Calculated properties

Crystal; Space group; Case; Functional; Remark; Electron trapping cross-section at 300 K, direct multiphonon mechanism, trap charge +1 before capture [cm²]; Electron trapping cross-section at 150 K, direct multiphonon mechanism, trap charge +1 before capture [cm²]; Electron trapping cross-section at 450 K, direct multiphonon mechanism, trap charge +1 before capture [cm²]; Direct multiphonon rate coefficient for electron capture at T = 300 K into the defect with initial charge q = +1 [cm³/s]; Apparent activation energy for thermally activated electron capture, from σ_n(T) near 300 K, capture at charge +1 [eV]
monoclinic HfO2; P21/c; interstitial N, net spin 0 μB at charge +1 and 1 μB at charge 0, in a metastable form at charge 0; HSE06 + one-dimensional multiphonon theory; "depends on the cell's size; from an extrapolated curve; near or past the s-wave limit, so it only shows fast capture; such values missed their lab check badly, and real capture can be far faster"; 4.9e-14; 3.4e-14; 6.2e-14; 4.5e-07; 0.02